Computed values

HfO2, two-dimensional structure; HSE06@PBE; E_vac − E_VBM: 9.10 eV
TiMo3S6Se2, two-dimensional structure, biaxially strained in plane by +1%; GGA-PBEsol (remark: doubtful); E_vac − E_VBM: 5.86 eV
MoSe2, sheet; DFT-LDA; E_vac − E_VBM: 5.62 eV
CaHgCl4, two-dimensional structure; HSE06@PBE; E_vac − E_VBM: 8.69 eV
Bi3SbTe6, two-dimensional structure, uniaxial Δa/a0 = +2% at fixed transverse dimensions, with a the shortest lattice vector; GGA-PBEsol; E_vac − E_VBM: 5.31 eV
ordered Sn0.25Ge0.75Se, two-dimensional structure, biaxially strained in plane by +1.6%; rSCAN (remark: doubtful: it relaxed to a cell whose proportions differ from the given one's by over 8%); E_vac − E_VBM: 5.12 eV
ordered InTe0.5Se0.5, two-dimensional structure, biaxially strained in plane by -3%; GGA-PBEsol (remark: doubtful); E_vac − E_VBM: 5.19 eV
PtSSe, two-dimensional structure, biaxially strained in plane by +1%; GGA-PBEsol; E_vac − E_VBM: 5.79 eV